DFT results

compound, method, remark, upper bound on log10(k∞/s⁻¹) at 200 °C, upper bound on log10(k∞/s⁻¹) at 300 °C, upper bound on log10(k∞/s⁻¹) at 400 °C
gas-phase reaction WMeCl5 → WCl5 + Me, a collision-limit estimate on ωB97M(2)//PBE0-D3(BJ), not checked against measurements; spin-orbit coupling is treated only roughly, 6.5, 8.4, 9.8
gas-phase reaction ReH(CO)5 → Re(CO)5 + H, a collision-limit estimate on CCSD(T)//PBE0-D3(BJ), not checked against measurements, -18.1, -12.0, -7.8
the gas-phase reaction GaCl2(NHtBu) → GaCl2 + NHtBu, a collision-limit estimate on CCSD(T)//PBE0-D3(BJ), not checked against measurements, -19.3, -12.5, -7.8
gas-phase reaction Si(NEtMe)(OMe)3 → Si(OMe)3 + NEtMe, a collision-limit estimate on ωB97M-V//PBE0-D3(BJ), not checked against measurements, -27.4, -19.1, -13.2
gas-phase reaction RhCl2 → RhCl + Cl, a collision-limit estimate on r²SCAN-D4//PBE0-D3(BJ), not checked against measurements; spin-orbit coupling is treated only roughly, -21.0, -14.5, -9.8
gas-phase reaction Ca(NH2)2 → Ca(NH2) + NH2, a collision-limit estimate on ωB97M(2)//PBE0-D3(BJ), not checked against measurements, -17.5, -11.6, -7.4
gas-phase reaction ZnCl(NHEt) → ZnCl + NHEt, a collision-limit estimate on ωB97M-V//PBE0-D3(BJ), not checked against measurements, -16.1, -10.1, -5.9
the gas-phase reaction [InH]2 → 2 InH, a collision-limit estimate on r²SCAN-D4//PBE0-D3(BJ), not checked against measurements, 1.5, 3.9, 5.7